formula  symmetry  theory  mean separation ⟨d⟩ between lithium and its 2 closest neighbors [Å]
CsLi2Cl2I  P21/m  r²SCAN  2.275